Calculated properties

At the ωB97M-V/SMD//B3LYP-D4 level, HF2⁻-mediated Si–O bond scission in the SiO2 model cluster SiF3-OSiH3 in water (associative attack at 1 molar etchant, with 2 more water molecules included explicitly) (remark: this method missed its lab check) shows an electronic energy of the fourth transition state (Si–O bond breaking) with respect to the isolated reactants of -86.4 kJ mol⁻¹ and an electronic energy of the product complex relative to the isolated reactants of -120.1 kJ mol⁻¹.